Calculations on sphalerite-type GaN with Yb occupying 4.17% of the cation sublattice (fully relaxed, single Ga46Yb2N48 SQS) with LDA (remark: not checked against measurements) yield an energy referenced to the wurtzite polymorph of 16.1 meV per formula unit.

With HSE06 on r2SCAN+rVV10 geometries, we obtain for planar-constrained hexagonal h-AlN with 8.33% of the cations replaced by Nd (fully relaxed, single Al44Nd4N48 SQS) (remark: not checked against measurements) an energy referenced to the wurtzite polymorph of 253.9 meV per formula unit.

Calculations on lanthanum-doped Al0.83Sc0.17N, rocksalt phase, doping level 2.08% of cation sites (fully relaxed, single Al39Sc8LaN48 SQS) with LDA (remark: the same calculation in r2SCAN+rVV10 missed its lab check) yield an energy referenced to the wurtzite polymorph of 165.3 meV per formula unit.

With r2SCAN, we obtain for layered hexagonal AlN (layers constrained to be planar) with 50% of all cations replaced by Sc, exclusively in alternate basal planes (supercell of Al24Sc24N48, σ_ij = 0 for all components) (remark: not checked against measurements) an energy referenced to the wurtzite polymorph of 81.6 meV per formula unit.

With LDA, we obtain for Zn-Si co-doped h-BN-like GaN (16.7% Zn, 16.7% Si of cation sites), constrained to be planar (fully relaxed, single Ga32Zn8Si8N48 SQS) (remark: not checked against measurements) an energy referenced to the wurtzite polymorph of 466.2 meV per formula unit.

With r2SCAN+rVV10, we obtain for Mg-Hf co-doped h-BN-like GaN (12.5% Mg, 12.5% Hf of cation sites), constrained to be planar (fully relaxed, single Ga36Mg6Hf6N48 SQS) (remark: not checked against measurements) an energy referenced to the wurtzite polymorph of 276.4 meV per formula unit.

With r2SCAN, we obtain for gadolinium-doped AlN, rocksalt phase, doping level 16.7% of cation sites (fully relaxed, single Al40Gd8N48 SQS) (remark: the same calculation in r2SCAN+rVV10 missed its lab check) an energy referenced to the wurtzite polymorph of 452.5 meV per formula unit.

Calculations on (Mg, Si)-codoped AlN in the rocksalt structure (16.7% and 16.7% of cation sites, respectively) (fully relaxed, single Al32Mg8Si8N48 SQS) with PBEsol (remark: the same calculation in r2SCAN+rVV10 missed its lab check) yield an energy referenced to the wurtzite polymorph of 223.3 meV per formula unit.

Calculations on layered hexagonal ZnO with In donors on 4.17% of the cation sublattice and compensating metal-site vacancies on 2.08% of it, flat layers imposed (fully relaxed, single Zn45In2O48 SQS) with r2SCAN (remark: not checked against measurements) yield an energy referenced to the wurtzite polymorph of 93.5 meV per formula unit.

With LDA, we obtain for Fm3̄m GaN with oxygen on 12.5% of its anion sites and charge-compensating vacancies on 4.17% of its cation sites (supercell of Ga46N42O6, σ_ij = 0 for all components) (remark: the same calculation in r2SCAN+rVV10 missed its lab check) an energy referenced to the wurtzite polymorph of 744.1 meV per formula unit.

Calculations on sphalerite-structure ZnO:(Li,Ga) with 4.17 at.% Li and 4.17 at.% Ga relative to all cations (fully relaxed, single Zn44Li2Ga2O48 SQS) with r2SCAN (remark: not checked against measurements) yield an energy referenced to the wurtzite polymorph of 25.7 meV per formula unit.

With HSE06 on r2SCAN+rVV10 geometries, we obtain for indium-doped Al0.75Sc0.25N, rocksalt phase, doping level 16.7% of cation sites (fully relaxed, single Al28Sc12In8N48 SQS) (remark: the same calculation in r2SCAN+rVV10 missed its lab check) an energy referenced to the wurtzite polymorph of 261.8 meV per formula unit.

Calculations on layered hexagonal (held flat) GaN with Zn on 16.7% of the cation sites and Hf on 16.7% of the cation sites (stress-free, one quasi-random Ga32Zn8Hf8N48 cell) with HSE06 on r2SCAN+rVV10 geometries (remark: not checked against measurements) yield an energy referenced to the wurtzite polymorph of 283.1 meV per formula unit.

Calculations on sphalerite-type Al0.83Sc0.17N with Ga occupying 33.3% of the cation sublattice (fully relaxed, single Al24Ga16Sc8N48 SQS) with LDA (remark: not checked against measurements) yield an energy referenced to the wurtzite polymorph of 52.3 meV per formula unit.

With LDA, we obtain for rock salt GaN with Zn on 12.5% of the cation sites and Ti on 12.5% of the cation sites (stress-free, one quasi-random Ga36Zn6Ti6N48 cell) (remark: the same calculation in r2SCAN+rVV10 missed its lab check) an energy referenced to the wurtzite polymorph of 617.3 meV per formula unit.

With HSE06 on r2SCAN+rVV10 geometries, we obtain for layered hexagonal GaN with Hf donors on 18.8% of the cation sublattice and compensating metal-site vacancies on 6.25% of it, flat layers imposed (fully relaxed, single Ga36Hf9N48 SQS) (remark: not checked against measurements) an energy referenced to the wurtzite polymorph of 234.6 meV per formula unit.

Calculations on planar-constrained hexagonal h-AlN with 25% of the cations replaced by B (fully relaxed, single Al36B12N48 SQS) with r2SCAN+rVV10 (remark: not checked against measurements) yield an energy referenced to the wurtzite polymorph of 291.1 meV per formula unit.

Calculations on scandium-doped GaN, rocksalt phase, doping level 50% of cation sites (fully relaxed, single Ga24Sc24N48 SQS) with PBEsol (remark: the same calculation in r2SCAN+rVV10 missed its lab check) yield an energy referenced to the wurtzite polymorph of 119.5 meV per formula unit.

Calculations on Zr-doped zinc-blende AlN (18.8% of cation sites) with 6.25% compensating cation vacancies (fully relaxed, single Al36Zr9N48 SQS) with PBEsol (remark: not checked against measurements) yield an energy referenced to the wurtzite polymorph of 104.2 meV per formula unit.

Calculations on sphalerite-type Al0.83Sc0.17N with Lu occupying 2.08% of the cation sublattice (fully relaxed, single Al39Sc8LuN48 SQS) with LDA (remark: not checked against measurements) yield an energy referenced to the wurtzite polymorph of 73.3 meV per formula unit.

With HSE06 on r2SCAN+rVV10 geometries, we obtain for planar-constrained hexagonal h-Ga0.75Sc0.25N with 2.08% of the cations replaced by Y (fully relaxed, single Ga35Sc12YN48 SQS) (remark: not checked against measurements) an energy referenced to the wurtzite polymorph of 265.7 meV per formula unit.

Calculations on indium-doped AlN, rocksalt phase, doping level 8.33% of cation sites (fully relaxed, single Al44In4N48 SQS) with r2SCAN+rVV10 (remark: this method missed its lab check) yield an energy referenced to the wurtzite polymorph of 396.9 meV per formula unit.

With HSE06 on r2SCAN+rVV10 geometries, we obtain for Zn-Ti co-doped h-BN-like GaN (8.33% Zn, 8.33% Ti of cation sites), constrained to be planar (fully relaxed, single Ga40Zn4Ti4N48 SQS) (remark: not checked against measurements) an energy referenced to the wurtzite polymorph of 377.1 meV per formula unit.

Calculations on rock salt Al0.67Sc0.33N with O on 6.25% of the anion sites and compensating vacancies on 2.08% of the cation sites (stress-free, one quasi-random Al31Sc16N45O3 cell) with LDA (remark: the same calculation in r2SCAN+rVV10 missed its lab check) yield an energy referenced to the wurtzite polymorph of -3.3 meV per formula unit.